Simulation summary

At the r²SCAN+rVV10 level, Sc₄Bi₃Se (scandium bismuth selenide) (Cmmm) shows an average volume of scandium atoms by Bader partitioning of 12.5 Å³, an average volume of bismuth atoms by Bader partitioning of 39.4 Å³ and an average volume of selenium atoms by Bader partitioning of 32.7 Å³.

At the r2SCAN meta-GGA level, Th2TaNbN6 (P21/c) shows an average volume of thorium atoms by Bader partitioning of 17.8 Å³, an average volume of tantalum atoms by Bader partitioning of 9.5 Å³, an average volume of niobium atoms by Bader partitioning of 9.5 Å³ and an average volume of nitrogen atoms by Bader partitioning of 12.8 Å³.

At the r²SCAN+U level, NaMn₂O₄ (sodium manganese oxide) (Pnma) shows an average volume of sodium atoms by Bader partitioning of 7.5 Å³, an average volume of manganese atoms by Bader partitioning of 7.4 Å³ and an average volume of oxygen atoms by Bader partitioning of 12.1 Å³.

At the r²SCAN+U level, BiMoO₄ (bismuth molybdenum oxide) (Cmcm) shows an average volume of bismuth atoms by Bader partitioning of 19.4 Å³, an average volume of molybdenum atoms by Bader partitioning of 9.4 Å³ and an average volume of oxygen atoms by Bader partitioning of 13.3 Å³.

According to r2SCAN meta-GGA, Ti₂Cu₃Si (titanium copper silicide) (P6₃/mmc) has an average volume of titanium atoms by Bader partitioning of 11.2 Å³, an average volume of copper atoms by Bader partitioning of 13.7 Å³ and an average volume of silicon atoms by Bader partitioning of 15.9 Å³.

According to r2SCAN meta-GGA, Ge2ON2 (Cc) has an average volume of germanium atoms by Bader partitioning of 8.6 Å³, an average volume of oxygen atoms by Bader partitioning of 16.6 Å³ and an average volume of nitrogen atoms by Bader partitioning of 15.8 Å³.

At the r2SCAN meta-GGA level, the Ba-Ga-Bi compound Ba₄GaBi (C2/c) shows an average volume of barium atoms by Bader partitioning of 41.2 Å³, an average volume of gallium atoms by Bader partitioning of 47.9 Å³ and an average volume of bismuth atoms by Bader partitioning of 66.7 Å³.

According to r2SCAN meta-GGA, the V-Co-Rh-Zn compound VCoRhZn (F4̄3m) has an average volume of vanadium atoms by Bader partitioning of 9.6 Å³, an average volume of cobalt atoms by Bader partitioning of 12.5 Å³, an average volume of rhodium atoms by Bader partitioning of 17.4 Å³ and an average volume of zinc atoms by Bader partitioning of 11.1 Å³.

According to r2SCAN meta-GGA, YMgTiS₄ (yttrium magnesium titanium sulfide) (Imma) has an average volume of yttrium atoms by Bader partitioning of 14.0 Å³, an average volume of magnesium atoms by Bader partitioning of 6.7 Å³, an average volume of titanium atoms by Bader partitioning of 10.2 Å³ and an average volume of sulfur atoms by Bader partitioning of 31.2 Å³.

At the r2SCAN meta-GGA level, Hf2Rh2Au (P4/mbm) shows an average volume of hafnium atoms by Bader partitioning of 13.0 Å³, an average volume of rhodium atoms by Bader partitioning of 19.7 Å³ and an average volume of gold atoms by Bader partitioning of 22.6 Å³.

At the r2SCAN meta-GGA level, Cd2Ta2O7 (Fd-3m) shows an average volume of cadmium atoms by Bader partitioning of 15.2 Å³, an average volume of tantalum atoms by Bader partitioning of 8.8 Å³ and an average volume of oxygen atoms by Bader partitioning of 13.2 Å³.

According to r2SCAN meta-GGA, SrZnO₂ (strontium zinc oxide) (Pna2₁) has an average volume of strontium atoms by Bader partitioning of 18.5 Å³, an average volume of zinc atoms by Bader partitioning of 11.6 Å³ and an average volume of oxygen atoms by Bader partitioning of 16.3 Å³.

At the r²SCAN+U level, Co₃AlO₆ (cobalt aluminum oxide) (C2/m) shows an average volume of cobalt atoms by Bader partitioning of 8.4 Å³, an average volume of aluminum atoms by Bader partitioning of 3.1 Å³ and an average volume of oxygen atoms by Bader partitioning of 11.5 Å³.

According to r2SCAN meta-GGA, Ca₃Mn₃N₅ (calcium manganese nitride) (P1̄) has an average volume of calcium atoms by Bader partitioning of 12.7 Å³, an average volume of manganese atoms by Bader partitioning of 10.1 Å³ and an average volume of nitrogen atoms by Bader partitioning of 15.7 Å³.

According to r2SCAN meta-GGA, the Co-Ni-Zn compound CoNiZn₂ (P4/mmm) has an average volume of cobalt atoms by Bader partitioning of 12.0 Å³, an average volume of nickel atoms by Bader partitioning of 12.2 Å³ and an average volume of zinc atoms by Bader partitioning of 11.3 Å³.

At the r2SCAN meta-GGA level, YMnCo3B (P6/mmm) shows an average volume of yttrium atoms by Bader partitioning of 14.4 Å³, an average volume of manganese atoms by Bader partitioning of 13.5 Å³, an average volume of cobalt atoms by Bader partitioning of 13.7 Å³ and an average volume of boron atoms by Bader partitioning of 8.7 Å³.

At the r2SCAN meta-GGA level, FeTi6N4 (Cmcm) shows an average volume of iron atoms by Bader partitioning of 19.7 Å³, an average volume of titanium atoms by Bader partitioning of 9.0 Å³ and an average volume of nitrogen atoms by Bader partitioning of 11.4 Å³.

According to r²SCAN+rVV10, Ta₂MoS₆ (tantalum molybdenum sulfide) (Cm) has an average volume of tantalum atoms by Bader partitioning of 12.3 Å³, an average volume of molybdenum atoms by Bader partitioning of 13.1 Å³ and an average volume of sulfur atoms by Bader partitioning of 22.2 Å³.

At the r2SCAN meta-GGA level, V₉GaGeSi (Pmm2) shows an average volume of vanadium atoms by Bader partitioning of 11.7 Å³, an average volume of gallium atoms by Bader partitioning of 16.9 Å³, an average volume of germanium atoms by Bader partitioning of 18.2 Å³ and an average volume of silicon atoms by Bader partitioning of 17.6 Å³.

According to r2SCAN meta-GGA, Ba₂CrN₃ (barium chromium nitride) (Cmce) has an average volume of barium atoms by Bader partitioning of 24.8 Å³, an average volume of chromium atoms by Bader partitioning of 8.2 Å³ and an average volume of nitrogen atoms by Bader partitioning of 16.7 Å³.

According to r²SCAN+rVV10, K₂BeSnSe₄ (potassium beryllium tin selenide) (I4̄) has an average volume of potassium atoms by Bader partitioning of 21.9 Å³, an average volume of beryllium atoms by Bader partitioning of 2.5 Å³, an average volume of tin atoms by Bader partitioning of 21.3 Å³ and an average volume of selenium atoms by Bader partitioning of 38.7 Å³.

According to r²SCAN+rVV10, BaAgS₂ (barium silver sulfide) (P4/mmm) has an average volume of silver atoms by Bader partitioning of 22.4 Å³, an average volume of barium atoms by Bader partitioning of 25.8 Å³ and an average volume of sulfur atoms by Bader partitioning of 27.3 Å³.

At the r2SCAN meta-GGA level, the Ba-Zn-In compound Ba₆Zn₅In (Cmmm) shows an average volume of barium atoms by Bader partitioning of 31.4 Å³, an average volume of zinc atoms by Bader partitioning of 36.9 Å³ and an average volume of indium atoms by Bader partitioning of 44.6 Å³.

According to r²SCAN+rVV10, AgSbS₂ (P2₁/m) has an average volume of silver atoms by Bader partitioning of 21.1 Å³, an average volume of antimony atoms by Bader partitioning of 20.6 Å³ and an average volume of sulfur atoms by Bader partitioning of 24.2 Å³.

According to r2SCAN meta-GGA, the Ni-Ag-Ga compound Ni₂AgGa₂ (P4/mbm) has an average volume of nickel atoms by Bader partitioning of 12.6 Å³, an average volume of silver atoms by Bader partitioning of 16.5 Å³ and an average volume of gallium atoms by Bader partitioning of 12.4 Å³.

At the r2SCAN meta-GGA level, the Mn-Fe-Pt compound MnFePt₃ (C2/c) shows an average volume of manganese atoms by Bader partitioning of 9.8 Å³, an average volume of iron atoms by Bader partitioning of 10.0 Å³ and an average volume of platinum atoms by Bader partitioning of 17.8 Å³.

According to r2SCAN meta-GGA, the Mg-Zn-Sn compound Mg₁₄ZnSn (P6̄m2) has an average volume of magnesium atoms by Bader partitioning of 12.7 Å³, an average volume of zinc atoms by Bader partitioning of 42.4 Å³ and an average volume of tin atoms by Bader partitioning of 55.6 Å³.

At the r2SCAN meta-GGA level, RaSr₂In₆O₁₂ (radium strontium indium oxide) (P6̄) shows an average volume of radium atoms by Bader partitioning of 24.8 Å³, an average volume of strontium atoms by Bader partitioning of 15.2 Å³, an average volume of indium atoms by Bader partitioning of 12.0 Å³ and an average volume of oxygen atoms by Bader partitioning of 13.5 Å³.

According to r²SCAN+rVV10, Rb₆H₂I₃Br (C2/m) has an average volume of rubidium atoms by Bader partitioning of 31.6 Å³, an average volume of hydrogen atoms by Bader partitioning of 27.4 Å³, an average volume of iodine atoms by Bader partitioning of 60.7 Å³ and an average volume of bromine atoms by Bader partitioning of 47.7 Å³.

At the r2SCAN meta-GGA level, the Ni-Ga-Sn compound Ni₆GaSn (P4/mmm) shows an average volume of nickel atoms by Bader partitioning of 11.5 Å³, an average volume of gallium atoms by Bader partitioning of 11.1 Å³ and an average volume of tin atoms by Bader partitioning of 14.6 Å³.

At the r2SCAN meta-GGA level, CaBi₂NbO₈ (calcium bismuth niobium oxide) (Cmmm) shows an average volume of calcium atoms by Bader partitioning of 11.6 Å³, an average volume of bismuth atoms by Bader partitioning of 14.3 Å³, an average volume of niobium atoms by Bader partitioning of 9.2 Å³ and an average volume of oxygen atoms by Bader partitioning of 14.6 Å³.

At the r2SCAN meta-GGA level, the Ba-Pd-Ag-Au compound Ba₈PdAg₂Au (P2/m) shows an average volume of barium atoms by Bader partitioning of 46.3 Å³, an average volume of palladium atoms by Bader partitioning of 50.8 Å³, an average volume of silver atoms by Bader partitioning of 57.7 Å³ and an average volume of gold atoms by Bader partitioning of 56.9 Å³.